First-principles data

LaNiSnH2 [No. 194], -1.5% uniaxial strain along [0001] by DFT-PBE -> lattice constant a 4.458 Å, lattice constant c 8.600 Å, density 7.143 g/cm³, mean distance to the nearest neighbour 2.000 Å, shortest distance from H to its first shell of neighbours 1.597 Å, longest distance from H to its first shell of neighbours 1.597 Å
tantalum disulfide (TaS2), ultrathin sheet by BLYP (remark: without LO-TO splitting) -> highest zone-center phonon frequency 348 cm-1
SrPbZr2O6 [No. 25], -2.4% uniaxial strain along [010] by HSE06@PBE (remark: doubtful: the step to a band edge, which was taken from another method's bands, may not hold here) -> computed smallest direct gap 4.983 eV
Y2Sc2AlN5 [No. 139] by DFT-PBE -> volume 12 Å³/atom